First-principles data

- BaPb3SbSe2Br (Immm): r2SCAN avg. distance from Pb to its 6 NNs 3.231 Å
- ordered SnPbS1.5Se0.5 (Cm): PBEsol avg. distance from Pb to its 6 NNs 2.964 Å, avg. distance from Sn to its 6 NNs 2.911 Å